Calculated properties

When Cd3Hg2Se2Te3 (space group R3m) is calculated with DFT (PBEsol), the bulk modulus B is 45 GPa.
When monoclinic SnPt$_{2}$S$_{2}$Se$_{4}$ (space group C2/m, monoclinic) is calculated with HSE06+D3(BJ), the bulk modulus B is 54 GPa.
When CsK2BiF6 (space group R3) is calculated with DFT (PBEsol), the bulk modulus B is 25 GPa.
When tetragonal BaMgGa$_{3}$ (space group I-4m2, tetragonal) is calculated with hybrid DFT (HSE06), the bulk modulus B is 45 GPa.
When tetragonal ordered CsBa$_{0.5}$Sr$_{0.5}$Cl$_{3}$ (space group P4/m, tetragonal) is calculated with PET-OMat-S+D3(BJ) (machine-learned potential), the bulk modulus B is 20 GPa.
When tetragonal TaPt$_{2}$ (space group I4/mmm, tetragonal) is calculated with PET-OMat-S (machine-learned potential), the bulk modulus B is 238 GPa.
When tetragonal MoAlSb (space group I4mm, tetragonal) is calculated with DFT (PBEsol), the bulk modulus B is 156 GPa.
We ran PET-OMAD-S (machine-learned potential) on cubic Pd$_{3}$PtAl$_{8}$ (space group Pm-3m, cubic) and found that its bulk modulus B is 124 GPa.
We ran SevenNet-l3i5 (machine-learned potential) on InGa3P2Sb2 (space group Pm) and found that its bulk modulus B is 51 GPa.
When orthorhombic TlCu$_{2}$Bi (space group Pmmn, orthorhombic) is calculated with DFT (PBEsol), the bulk modulus B is 77 GPa.
When monoclinic ordered MgGeP$_{0.5}$Sb$_{1.5}$ (space group C2, monoclinic) is calculated with hybrid DFT (HSE06), the bulk modulus B is 50 GPa.
We ran PET-OMat-S (machine-learned potential) on rhombohedral BePb$_{3}$STe$_{3}$ (space group R3m, rhombohedral) and found that its bulk modulus B is 29 GPa.
When CaMg2Pt3 (space group P4/mmm) is calculated with HSE12, the bulk modulus B is 114 GPa.
We ran SevenNet-0 (machine-learned potential) on trigonal La$_{2}$CN$_{2}$O$_{2}$ (space group P-3m1, trigonal) and found that its bulk modulus B is 101 GPa.
We ran DFT (PBEsol) on rhombohedral ordered Mg$_{0.2}$Zn$_{0.8}$O (space group R-3m, rhombohedral) and found that its bulk modulus B is 181 GPa.
When cubic Ba$_{4}$Te$_{3}$O (space group Pm-3m, cubic) is calculated with PET-MAD-S 1.6+D3(BJ) (machine-learned potential), the bulk modulus B is 35 GPa.
When hexagonal Ti$_{3}$CuN (space group P6$_{3}$/mmc, hexagonal) is calculated with PET-OMat-S (machine-learned potential), the bulk modulus B is 147 GPa.
When tetragonal ordered Sn$_{0.5}$Si$_{0.5}$S$_{2}$ (space group I-4, tetragonal) is calculated with DFT (PBEsol), the bulk modulus B is 19 GPa.
We ran MACE-MPA-0 (machine-learned potential) on monoclinic Lu$_{3}$ScTi$_{2}$Co$_{6}$ (space group Cm, monoclinic) and found that its bulk modulus B is 100 GPa.
We ran PET-OMat-S (machine-learned potential) on orthorhombic Cu$_{2}$CdGeSe$_{2}$Te$_{2}$ (space group Fmm2, orthorhombic) and found that its bulk modulus B is 50 GPa.
We ran PET-MAD-S 1.6 (machine-learned potential) on monoclinic ordered Ti$_{2}$Mg$_{0.25}$Cd$_{0.75}$ (space group C2/m, monoclinic) and found that its bulk modulus B is 92 GPa.
When tetragonal ordered In$_{0.5}$Al$_{0.5}$S (space group I4/mcm, tetragonal) is calculated with DFT (PBEsol), the bulk modulus B is 40 GPa.
We ran DFT (PBEsol) on trigonal VMo$_{3}$N$_{4}$ (space group P-3m1, trigonal) and found that its bulk modulus B is 374 GPa.
We ran rVV10 on monoclinic ordered PtBr$_{0.5}$Cl$_{2.5}$I (space group Cm, monoclinic) and found that its bulk modulus B is 31 GPa.